{"formula": "Li3Cu2Zn3", "sg": "P4mm", "xc": "PBEsol", "remark": "doubtful: it includes the strain energy of another functional's geometry", "formation energy [eV/atom]": -0.1}
{"formula": "Cu2CdSiO4", "sg": "P-3m1", "xc": "PBEsol", "remark": "doubtful: it includes the strain energy of another functional's geometry", "formation energy [eV/atom]": -0.9}
{"formula": "Au3In3N2Bi2", "sg": "P4mm", "xc": "PBEsol", "formation energy [eV/atom]": 0.5}
{"formula": "LiAu6Cd", "sg": "P4/mmm", "xc": "AM05", "formation energy [eV/atom]": -0.2}